Calculated properties

crystal & symmetry & case & functional & result \\
\hline
Ni$_6$OsPt$_8$Zn & I4/mmm & - & DFT-r2SCAN & mass per unit volume 16.73 g cm⁻³; energy above the convex hull of competing phases 53 meV atom⁻¹; cohesive energy 5.32 eV atom⁻¹; density of states at the Fermi energy 0.82 per eV per atom \\
In$_6$WO$_{12}$ & R-3 & - & DFT-r2SCAN & mass per unit volume 7.55 g cm⁻³; energy above the convex hull of competing phases 7 meV atom⁻¹; cohesive energy 4.91 eV atom⁻¹ \\
LiY$_7$GeSi$_7$ & Pmmn & no spin & DFT-r2SCAN & mass per unit volume 4.34 g cm⁻³; cohesive energy 5.01 eV atom⁻¹; density of states at the Fermi energy 0.465 per eV per atom \\
RbSc$_8$Cl$_8$ & R-3m & - & r2SCAN+rVV10 & mass per unit volume 2.67 g cm⁻³; energy above the convex hull of competing phases -9 meV atom⁻¹; cohesive energy 4.37 eV atom⁻¹; density of states at the Fermi energy 0.14 per eV per atom \\
Ni$_2$Pt$_3$Hg$_2$ & Cmmm & - & DFT-r2SCAN & mass per unit volume 16.53 g cm⁻³; energy above the convex hull of competing phases 114 meV atom⁻¹; cohesive energy 3.92 eV atom⁻¹; density of states at the Fermi energy 0.72 per eV per atom \\
TiWCrCo$_3$SnGe$_2$ & Pmn2$_1$ & - & DFT-r2SCAN & mass per unit volume 8.82 g cm⁻³; cohesive energy 4.74 eV atom⁻¹; density of states at the Fermi energy 0.349 per eV per atom \\
VMoO$_5$ & P4/n & - & r2SCAN+rVV10 & mass per unit volume 4.22 g cm⁻³; energy above the convex hull of competing phases 4 meV atom⁻¹; cohesive energy 5.94 eV atom⁻¹ \\
Cu$_{23}$O$_{12}$ & P222 & - & r2SCAN+U+rVV10 & mass per unit volume 6.26 g cm⁻³; energy above the convex hull of competing phases 33 meV atom⁻¹; density of states at the Fermi energy 0.16 per eV per atom \\